Computed values

formula; symmetry; system; method; calculated Eg [eV]
Ba₂ZnSeO₆; Fm-3m; +2.4% uniaxial strain along [001], other dimensions held; BEEF-vdW; 0.00